Computed values

Task: estimate the HSE06 result for WNiP8 [P-31c].
Answer: theoretical band-gap energy 0.00 eV

Q: What does HSE06 give for tetragonal ordered HgI0.5Br0.5 [I4mm, tetragonal]?
A: The theoretical band-gap energy is 2.37 eV.

Q: What does HSE06 give for monoclinic C12H19O4P [P21, monoclinic]?
A: The theoretical band-gap energy is 5.52 eV.

Task: estimate the GW (G₀W₀@r2SCAN) result for monoclinic AsS2 [C2, monoclinic].
Answer: theoretical band-gap energy 2.74 eV

Q: What does r2SCAN give for hexagonal Hf2PdZn3 [P6/mmm, hexagonal]?
A: The theoretical band-gap energy is 0.00 eV.

Q: What does HSE06 give for monoclinic BaCo3(P2O7)2 [P21/c, monoclinic]?
A: The theoretical band-gap energy is 4.84 eV.

Q: What does r2SCAN+rVV10 give for tetragonal Fr3Ca2I2Br5 [I4/mmm, tetragonal]?
A: The theoretical band-gap energy is 4.62 eV.

Q: What does HSE06 give for orthorhombic CsBa2US5 [Immm, orthorhombic]?
A: The theoretical band-gap energy is 2.21 eV.